r2SCAN, with a whole hole predicts that MnNbN (P4/nmm) (element: N, hole: whole) has an absorption cross-section at the first N K-edge peak with a full core hole of 1.643 Mb.